Computed values

HSE06 on r²SCAN geometries run on amorphous In-Ga-Zn-O (In:Ga:Zn = 1:4:1), Ga atom (bonded to 4 O; 3.64 Å from the defect) at an O vacancy holding one H (charge -1; as H on metal; the missing O was bonded to 1 In and 2 Ga; nearest metals In at 1.7 Å, Ga at 1.9 Å, Ga at 1.9 Å, Ga at 3.2 Å and Ga at 3.6 Å) (remark: such values missed their lab check; a learned potential made the glass; metals trap two of the electrons, and in HSE06 such forms are almost never as stable as charge +1) finished: ⁷¹Ga NMR quadrupolar coupling parameter C_Q = -18.9 MHz
HSE06 on r²SCAN geometries run on glassy Ga2O3, Ga atom (bonded to 4 O; 3.26 Å from the defect) at interstitial H (charge -1; as H on metal; nearest metals Ga at 1.6 Å, Ga at 2.5 Å, Ga at 3.0 Å, Ga at 3.2 Å and Ga at 3.3 Å) (remark: such values missed their lab check; a learned potential made the glass; usually not the lowest form at this charge; includes a lasting rearrangement of the glass) finished: ⁷¹Ga NMR quadrupolar coupling parameter C_Q = 5.9 MHz
r²SCAN run on amorphous indium gallium oxide with an atomic In:Ga ratio of 1:5, Ga atom (bonded to 5 O at 1.83 to 2.02 Å), undefected host, quenched structure no. 3 (remark: such values missed their lab check; a learned potential made the glass) finished: ⁷¹Ga NMR quadrupolar coupling parameter C_Q = -14.8 MHz, quadrupolar asymmetry = 0.26
r²SCAN run on amorphous gallium zinc oxide with an atomic Ga:Zn ratio of 5:1, Ga atom (bonded to 5 O at 1.86 to 2.14 Å), undefected host, quenched structure no. 7 (remark: such values missed their lab check; a learned potential made the glass) finished: ⁷¹Ga NMR quadrupolar coupling parameter C_Q = 22.6 MHz, quadrupolar asymmetry = 0.33
LAK on r²SCAN geometries run on amorphous indium gallium oxide with an atomic In:Ga ratio of 1:2, Ga atom (bonded to 4 O; 3.68 Å from the defect) at an O vacancy (charge +2; the missing O was bonded to 1 In and 2 Ga; nearest metals Ga at 1.7 Å, Ga at 2.0 Å, In at 2.5 Å, Ga at 3.0 Å and Ga at 3.0 Å) (remark: such values missed their lab check; a learned potential made the glass) finished: ⁷¹Ga NMR quadrupolar coupling parameter C_Q = 16.4 MHz
HSE06 on r²SCAN geometries run on amorphous gallium zinc oxide with an atomic Ga:Zn ratio of 1:1, Ga atom (bonded to 4 O; 1.98 Å from the defect) at an O vacancy (charge 0; the missing O was bonded to 2 Ga and 1 Zn; nearest metals Ga at 1.4 Å, Zn at 1.9 Å, Ga at 2.0 Å, Ga at 3.3 Å and Ga at 3.4 Å) (remark: such values missed their lab check; a learned potential made the glass) finished: ⁷¹Ga NMR quadrupolar coupling parameter C_Q = 21.8 MHz
LAK on r²SCAN geometries run on amorphous gallium zinc oxide with an atomic Ga:Zn ratio of 2:1, Ga atom (neighbours O at 1.89, 1.90, 2.08 and 2.12 Å; H at 1.63 Å; nearest metal Ga at 2.96 Å; 1.63 Å from the defect) at an O vacancy holding one H (charge -1; as H on metal; the missing O was bonded to 2 Ga and 1 Zn; nearest metals Ga at 1.6 Å, Zn at 1.8 Å, Ga at 3.1 Å, Zn at 3.4 Å and Ga at 3.5 Å) (remark: such values missed their lab check; a learned potential made the glass; metals trap two of the electrons) finished: ⁷¹Ga NMR quadrupolar coupling parameter C_Q = -23.8 MHz, quadrupolar asymmetry = 0.38
r²SCAN run on amorphous In-Ga-Zn-O (In:Ga:Zn = 3:2:1), Ga atom (bonded to 4 O at 1.83 to 1.90 Å), undefected host, quenched structure no. 6 (remark: such values missed their lab check; a learned potential made the glass) finished: ⁷¹Ga NMR quadrupolar coupling parameter C_Q = 16.4 MHz, quadrupolar asymmetry = 0.14
LAK on r²SCAN geometries run on amorphous In-Ga-Zn-O (In:Ga:Zn = 2:3:1), Ga atom (bonded to 5 O; 3.31 Å from the defect) at an O vacancy with one H 5.5 Å away (charge +1; as H on metal; the missing O was bonded to 1 In and 2 Ga; the metals nearest to the vacant site are Ga at 1.8 Å, Ga at 2.1 Å, In at 2.3 Å, Ga at 2.8 Å and Ga at 3.3 Å) (remark: such values missed their lab check; a learned potential made the glass) finished: ⁷¹Ga NMR quadrupolar coupling parameter C_Q = -15.5 MHz
r²SCAN run on amorphous In-Ga oxide (In:Ga = 1:1), Ga atom (bonded to 5 O at 1.89 to 2.00 Å), defect-free, quenched sample 7 (remark: such values missed their lab check; a learned potential made the glass) finished: ⁷¹Ga NMR quadrupolar coupling parameter C_Q = -21.6 MHz, quadrupolar asymmetry = 0.48